Compound, Symmetry, System, Method, Electron affinity [eV]
H4NI, P4/nmm, "sheet, 2 layers", r2SCAN+SOC, 2.36
K2S2O5, P2_1/m, "(010) facet, thickness t = 12.3 Å", HISS, 1.70